Simulation summary

Compound; Symmetry; Case; Theory; Remark; Result
substitutional chlorine impurity (Cl_O) in low-density (4.75 g cm⁻³) amorphous InGaZnO4; -; O site with d(O–Ga) = 1.82 Å and d(O–In) = 2.06, 2.11 Å in the defect-free cell, εF at CBM, μ = ½E(Cl2) and ½E(O2); HISS; "a learned potential made the glass; not checked against measurements; one site in one model; the ion has left its site, so it's more like an interstitial near a neutral vacancy"; E_f (q = -1) 2.08 eV
the reaction cyclo[CH2CH2CH2CH2CH]* → cyclo[CH2CH2CH2CHCH]* + H* on Si-terminated PtSi(011) (axes b < a < c); -; -; rev-vdW-DF2; not checked against measurements; ΔE_rxn (species adsorbed separately) -0.26 eV
the gas-phase dissociative ionization e⁻ + SnH(CF3) → SnH⁺ + CF3 + 2 e⁻; -; -; ωB97M-V//ωB97X-D3(BJ); not checked against measurements; thermodynamic threshold energy at 0 K 9.68 eV
Ge(100)-(2×1), with one H on each dimer atom; -; band of the symmetric C-H stretch of CH3 bonded to Si (3 modes per cell) at the reacting site after the step Ge-H* + SiMe3(NMe2) → Ge-SiMe3* + HNMe2, 1.3 nm² cell; rev-vdW-DF2; the product may have lower forms; intensity-weighted average harmonic wavenumber 2928 1/cm
hydroxylated α-cristobalite SiO2(101) (4.9 OH/nm², single silanols); -; "etch step (*O)3Hf(OH) + HF(g) → (*O)3HfF + H2O(g) (HF replacing OH; Hf in place of the reacting Si atom), cell area 1.63 nm²"; r2SCAN+rVV10; the saddle covers only a later part of the step; "zero-point correction to the activation barrier (from the start of the path) -0.02 eV; ZPE correction to the transition-state energy relative to the separated reactants 0.13 eV"
Si-O bond breaking by acid hydrolysis (H3O⁺, aqueous) in the Si(OSiH3)3-OSiH3 cluster model of SiO2; -; +3 explicit H2O, 1 M etchant, associative route, 2nd alternative to the lowest route found; ωB97M-V/SMD//B3LYP-D4; "this method missed its lab check; probably too high, as the hydronium must stay beside the bond"; Δ‡G at 25 °C (greatest increase from the reactants or any preceding local minimum) 102.8 kJ mol⁻¹
freestanding HfO2 membrane with (101) faces and 8 cation layers, derived from the polar oIII polymorph (Pca2_1); -; polar c direction, ε∥ = -1.5% (biaxial), both faces bare, their signs taken from the polarization as cut; r2SCAN+rVV10; not checked against measurements; "in-plane σ_bulk parallel to the 4.94 Å cell edge at the same strain (σ > 0 in tension) -6.95 GPa; in-plane stress perpendicular to the 4.94 Å cell edge in the bulk crystal at the same strain (tensile positive) -6.37 GPa; bulk shear stress magnitude τ at the same strain (in-plane, along the 4.94 Å cell edge) 0.06 GPa"
non-crystalline In–Ga–Zn oxide with [In]:[Ga]:[Zn] = 4:2:3; -; "In atom (bonded to 6 O; to 7 O without the defect; 3.45 Å from the defect) at an O vacancy (charge 0; the missing O was bonded to 2 In and 2 Zn; nearest metals In at 2.1 Å, Zn at 2.1 Å, Zn at 2.6 Å, In at 3.2 Å and In at 3.5 Å)"; r2SCAN; "such values missed their lab check, which had only other elements; a learned potential made the glass; it may ionize in a larger cell; includes a lasting rearrangement of the glass"; "¹¹⁵In quadrupolar coupling constant C_Q 136 MHz; ηQ 0.89"
bare W(110); -; "reaction Mo(NMe2)4 → C8H23MoN4* + H* (by C-H scission; Mo(NMe2)4 = tetrakis(dimethylamido)molybdenum) at a full inhibitor layer of acetylacetone (enol) (bound by Hacac → C5H7O2* + ½ H2; 2.7 per nm²), less one molecule per cell,, 1.48 nm² cell, gas at 10 Pa"; transition-state theory on optB88-vdW//r2SCAN+rVV10; "not checked against measurements; an unconfirmed saddle; its electronic state is in doubt; with estimated vibrations"; "Arrhenius activation energy for reaction from the adsorbed state (250 °C) 0.61 eV; log k (base 10, k in s⁻¹) for the surface reaction from the adsorbed state at 250 °C 2.7"
bare Ru(0001) versus methylated amorphous SiO2 (a model of SiOCH), with 2.8 Si-CH3 and 1.4 OH per nm²; -; "initial uptake of bis(cyclopentadienyl)ruthenium after the inhibitor trimethoxy(propyl)silane (100 Pa; a layer with a one-molecule gap in each cell wherever it stays), precursor at 10 Pa"; transition-state theory on optB88-vdW//r2SCAN+rVV10 (no better than guessing on published processes); "r2SCAN+rVV10 missed its lab check on sticking probabilities; first steps on ideal surfaces, not a film's selectivity; one patch of a glass that a learned potential made; the limits are for a further step that takes 1 s or no time; the slab may have a lower form; this approach missed its lab check on selectivity; uptake on Ru(0001) is rough; uptake on SiOCH may be too low"; "minimum log10 ratio of the uptake rate on Ru(0001) to that on SiOCH at 150 °C 17.6; maximum log10 ratio of uptake rates, Ru(0001) over SiOCH, at 150 °C (upper bound) 19.1"
AlCl3 + ScCl3 → AlCl4 + ScCl2 reaction with all species adsorbed on Al/Sc-terminated Al3Sc(111); -; -; rev-vdW-DF2; "this method missed its lab check; only an estimate, as no saddle converged; further bonds break past the saddle; the top lies below the separated reactants or products"; ΔE‡ from the separately adsorbed reactants 0.35 eV
Na3Cu4S4; Pbam; r2SCAN structure, axes c < a < b; LAK + Boltzmann transport with a constant mean free path; not checked against measurements; "three-axis-averaged transverse orbital Δρ/ρ(0) at Bℓ = 100 T nm (ℓ the mean free path) 1.3 %; three-axis-averaged transverse orbital Δρ/ρ(0) at Bℓ = 1000 T nm (ℓ the mean free path) 47 %; longitudinal orbital MR ratio [ρ(B) − ρ(0)]/ρ(0) at Bℓ = 100 T nm, three-axis mean 0.82 %; longitudinal orbital MR ratio [ρ(B) − ρ(0)]/ρ(0) at Bℓ = 1000 T nm, three-axis mean 20 %"